rhombohedral PtFrCl6 (space group R-3m, #166) by PET-MAD-S 1.6 (machine-learned potential) => cell volume per atom 29.4 Å³ per atom
tetragonal NbTiSb (space group I4/mmm, #139) by hybrid DFT (HSE06) => cell volume per atom 19.2 Å³ per atom
orthorhombic WTi3O8 (space group Immm, #71) by DFT (r2SCAN) => cell volume per atom 10.7 Å³ per atom
WC-type HfS (space group P-6m2), +2.4% biaxial strain in the (11-20) plane by MS2 => cell volume per atom 17.4 Å³ per atom
tetragonal GaCuMg4 (space group I422, #97) by DFT (r2SCAN) => cell volume per atom 18.9 Å³ per atom
MgTiN2 (space group R-3m), +2% biaxial strain in the (0001) plane by DFT (r2SCAN) => cell volume per atom 10.1 Å³ per atom
monoclinic CuAuNi2 (space group C2/m, #12) by DFT (r2SCAN) (remark: doubtful) => cell volume per atom 12.5 Å³ per atom
orthorhombic B5N3PAs (space group Imm2, #44), ε_biax = +3% in the (100) plane by GFN1-xTB (tight binding) => cell volume per atom 8.8 Å³ per atom